Formula, Space group, Method, Lattice constant a [Å], Lattice constant b [Å], Lattice constant c [Å], Cell angle β [degrees]
monoclinic B2S3, P21/c, PBE+D3, 3.924, 10.715, 18.663, 98.08